Calculated properties

Q: What does r2SCAN+rVV10 give for a free-standing (111) film of 5 cation layers cut from polar orthorhombic (Pca21) ZrO2 (polar axis c, 1×2 cell, with 1 × (OH⁻ added on the positive face and H⁺ added on the negative face) per 92 Å² cell) (remark: not checked against measurements)?
A: The mean QTAIM charge of the cations in cation plane 1 from the surface at the positive end of the polarization is 2.65 e, the mean QTAIM charge of the cations in cation plane 2 from the surface at the positive end of the polarization is 2.68 e, the mean QTAIM charge of the cations in cation plane 3 from the surface at the positive end of the polarization is 2.69 e, the mean QTAIM charge of the cations in cation plane 4 from the surface at the positive end of the polarization is 2.69 e and the mean QTAIM charge of the cations in cation plane 5 from the surface at the positive end of the polarization is 2.65 e.

Q: What does r2SCAN+rVV10 give for a free-standing (110) film of 8 cation layers cut from monoclinic (P21/c) HfO2 (with 1 HF taken up on each face per 38 Å² cell) (remark: not checked against measurements)?
A: The mean cation q_Bader (cation layer 1 from the surface, two-face average) is 2.63 e, the mean cation q_Bader (cation layer 2 from the surface, two-face average) is 2.66 e, the mean cation q_Bader (cation layer 3 from the surface, two-face average) is 2.65 e and the mean cation q_Bader (cation layer 4 from the surface, two-face average) is 2.65 e.